{"compound": "gaseous SeF6⁻", "system": "doublet, anion of: selenium hexafluoride", "method": "ωB97X-D3(BJ)", "Hirshfeld charge on Se [e]": 0.60, "Hirshfeld charge per F atom [e]": -0.27, "Hirshfeld atomic spin population of selenium": 0.20, "Hirshfeld spin density on each fluorine atom": 0.13}
{"compound": "H3PO4-facilitated water attack on cluster-modeled SiCN (Si(CH3)(OH)2-NHSiH3) with Si-N bond rupture in an aqueous medium", "system": "3 extra explicit H2O, [etchant] = 1 M, associative pathway", "method": "ωB97M-V/C-PCM//B3LYP-D4", "remark": "this method missed its lab check; the change with temperature is unreliable; ωB97M-V's Si-N barriers are far below those from measured etch rates", "log10 k (Eyring, per bond, k in s⁻¹, 80 °C, 1 M etchant)": 3.8, "log10 k (Eyring, per bond, k in s⁻¹, 160 °C, 1 M etchant)": 3.4}
{"compound": "monoclinic HfO2", "space_group": "P2_1/c, no. 14", "system": "interstitial carbon (C_i), charge +3, spin 1/2, about C1 symmetry, nucleus: O with 1 C at 1.39 Å and 3 Hf at 2.24 to 2.30 Å, 1.39 Å from the atom with the most spin", "method": "DFT-HSE06", "remark": "this charge is never the stable one", "principal component of A(¹⁷O) with the smallest absolute value [MHz]": -9.02, "¹⁷O HFC principal value A_ii (second largest in magnitude) [MHz]": -10.3, "¹⁷O HFC principal value A_ii (greatest in magnitude) [MHz]": -50.1, "core spin-polarisation contribution to A_iso(¹⁷O) [MHz]": 9.21}
{"compound": "In-Ga-Zn oxide (amorphous, 3:2:1 metal atomic ratio)", "system": "O atom (bonded to 3 In and 1 Ga; 3.91 Å from the defect) at an O vacancy holding one H (charge -1; as H on metal; the missing O was bonded to 3 In and 1 Ga; nearest metals Ga at 2.0 Å, In at 2.3 Å, In at 2.3 Å, In at 2.8 Å and Zn at 3.5 Å)", "method": "HSE06 on r2SCAN geometries", "remark": "such values missed their lab check; a learned potential made the glass; it may ionize in a larger cell; metals trap two of the electrons, and in HSE06 such forms are almost never as stable as charge +1; includes a lasting rearrangement of the glass; the sign means little, as η is near 1", "C_Q(¹⁷O) [MHz]": 1.43}